Formula	System	Functional	Remark	Activation barrier (from the adsorbed state) [eV]	Transition-state energy (relative to the separated reactants) [eV]	Reverse barrier (from the adsorbed products) [eV]	Overall barrier (largest rise from any state to a later one, desorption included) [eV]
α-cristobalite SiO2(101) with 4.9 single silanols per nm²	reaction O-Mn(C5H5)* + H2 → O-MnH* + CpH (co-reactant's ligand exchange; following O-H* + MnCp2 → O-Mn(C5H5)* + CpH; the grafted Mn is bonded to one O and one OH of the surface), 1.63 nm² cell	rev-vdW-DF2//r²SCAN+rVV10	r2SCAN+rVV10 missed its lab check on barriers; a lower path may exist; a second program differs on some of this step's energies; the reference surface isn't in its lowest form; the reference surface relaxed to a lower form	1.07	1.01	0.63	1.17